First-principles data

[r2SCAN shifted to the HSE06 gap] FrSr2Nb3O10 (P4/mmm): direct absorption onset at α = 1 μm⁻¹ = 4.01 eV, computed onset–gap separation (E_onset − E_gap) = 1.14 eV, direct absorption onset at α = 10 μm⁻¹ = 5.00 eV, linear absorption coefficient (direct transitions, 589 nm) = 0.00 per μm, ideal solar cell efficiency η (thickness L = 0.5 μm, direct absorption) = 0.0 %
[r2SCAN shifted to the HSE06 gap] KCrH4 (P-1): direct absorption onset at α = 1 μm⁻¹ = 4.33 eV, computed onset–gap separation (E_onset − E_gap) = 0.08 eV, direct absorption onset at α = 10 μm⁻¹ = 4.39 eV, linear absorption coefficient (direct transitions, 589 nm) = 0.00 per μm, ideal solar cell efficiency η (thickness L = 0.5 μm, direct absorption) = 0.0 %
[r2SCAN+rVV10 shifted to the HSE06 gap] C15H8Br2N2 (P-1): direct absorption onset at α = 1 μm⁻¹ = 3.35 eV, computed onset–gap separation (E_onset − E_gap) = 0.10 eV, direct absorption onset at α = 10 μm⁻¹ = 4.23 eV, linear absorption coefficient (direct transitions, 589 nm) = 0.00 per μm, ideal solar cell efficiency η (thickness L = 0.5 μm, direct absorption) = 1.8 %
[r2SCAN+rVV10 shifted to the HSE06 gap] C14H10Cl2N2O (P-1): direct absorption onset at α = 1 μm⁻¹ = 3.82 eV, computed onset–gap separation (E_onset − E_gap) = 0.04 eV, direct absorption onset at α = 10 μm⁻¹ = 3.92 eV, linear absorption coefficient (direct transitions, 589 nm) = 0.00 per μm, ideal solar cell efficiency η (thickness L = 0.5 μm, direct absorption) = 0.2 %
[r2SCAN+rVV10 shifted to the HSE06 gap] K2AlP2S7 (C2/m): direct absorption onset at α = 1 μm⁻¹ = 3.76 eV, computed onset–gap separation (E_onset − E_gap) = 0.56 eV, direct absorption onset at α = 10 μm⁻¹ = 4.47 eV, linear absorption coefficient (direct transitions, 589 nm) = 0.00 per μm, ideal solar cell efficiency η (thickness L = 0.5 μm, direct absorption) = 0.9 %
[r2SCAN+U shifted to the HSE06 gap] FrCoAlF6 (Imma): direct absorption onset at α = 1 μm⁻¹ = 6.13 eV, computed onset–gap separation (E_onset − E_gap) = 0.95 eV, direct absorption onset at α = 10 μm⁻¹ = 8.79 eV, linear absorption coefficient (direct transitions, 589 nm) = 0.00 per μm, ideal solar cell efficiency η (thickness L = 0.5 μm, direct absorption) = 0.0 %
[r2SCAN+rVV10 shifted to the HSE06 gap] Bi2WO4(TeO3)2 (C2/c): direct absorption onset at α = 1 μm⁻¹ = 4.03 eV, computed onset–gap separation (E_onset − E_gap) = 0.11 eV, direct absorption onset at α = 10 μm⁻¹ = 4.28 eV, linear absorption coefficient (direct transitions, 589 nm) = 0.00 per μm, ideal solar cell efficiency η (thickness L = 0.5 μm, direct absorption) = 0.0 %
[r2SCAN+U shifted to the HSE06 gap] Ba2CrNbO6 (P63/mmc): direct absorption onset at α = 1 μm⁻¹ = 3.40 eV, computed onset–gap separation (E_onset − E_gap) = 0.15 eV, direct absorption onset at α = 10 μm⁻¹ = 3.57 eV, linear absorption coefficient (direct transitions, 589 nm) = 0.00 per μm, ideal solar cell efficiency η (thickness L = 0.5 μm, direct absorption) = 1.7 %
[r2SCAN+rVV10 shifted to the HSE06 gap] C8H16BaN4O9S2 (P-1): direct absorption onset at α = 1 μm⁻¹ = 4.00 eV, computed onset–gap separation (E_onset − E_gap) = 0.04 eV, direct absorption onset at α = 10 μm⁻¹ = 4.35 eV, linear absorption coefficient (direct transitions, 589 nm) = 0.00 per μm, ideal solar cell efficiency η (thickness L = 0.5 μm, direct absorption) = 0.0 %
[r2SCAN+U shifted to the HSE06 gap] NaCr(SO4)2 (P-3): direct absorption onset at α = 1 μm⁻¹ = 5.09 eV, computed onset–gap separation (E_onset − E_gap) = 0.07 eV, direct absorption onset at α = 10 μm⁻¹ = 5.36 eV, linear absorption coefficient (direct transitions, 589 nm) = 0.00 per μm, ideal solar cell efficiency η (thickness L = 0.5 μm, direct absorption) = 0.0 %
[r2SCAN shifted to the HSE06 gap] Sr(BrO3)2·H2O (C2/c): direct absorption onset at α = 1 μm⁻¹ = 6.02 eV, computed onset–gap separation (E_onset − E_gap) = 0.08 eV, direct absorption onset at α = 10 μm⁻¹ = 6.16 eV, linear absorption coefficient (direct transitions, 589 nm) = 0.00 per μm, ideal solar cell efficiency η (thickness L = 0.5 μm, direct absorption) = 0.0 %
[r2SCAN shifted to the HSE06 gap] SrZr4(PO4)6 (R-3): direct absorption onset at α = 1 μm⁻¹ = 6.43 eV, computed onset–gap separation (E_onset − E_gap) = 0.01 eV, direct absorption onset at α = 10 μm⁻¹ = 6.58 eV, linear absorption coefficient (direct transitions, 589 nm) = 0.00 per μm, ideal solar cell efficiency η (thickness L = 0.5 μm, direct absorption) = 0.0 %